Calculated properties

In₂PAs in Ima2 was studied in optB88-vdW, where its relative energy E_rel (reference: R3m ordering) equals -0.612 meV per atom.